{"compound": "amorphous SiO₂ surface with Si-CH₃ species at an areal density of 4.1 nm⁻²", "system": "C atom (bonded to 3 H and O; C-O 1.42 Å; one of 2 alike) of intact adsorbed Hf(OMe)4, adsorbed at an areal density of 0.69/nm²", "method": "r2SCAN+rVV10", "remark": "one small patch, and a learned potential made the glass", "bond length C-H [Å]": 1.09, "height above the adsorbate-free surface's top heavy atom [Å]": -3.0}